Calculated properties

Task: estimate the PET-OMAD-S (machine-learned potential) result for a neutral Ca-on-Al antisite in Ca2PtAl3 in R-3m (24-atom cell, from the pure elements).
Answer: defect formation energy 1.71 eV

Q: What does MS1 give for the (0001) surface of Pd3Se2 in #155 (13.0 Å film)?
A: The DOS within ~0.2 eV of EF is 0.616 states/eV per atom.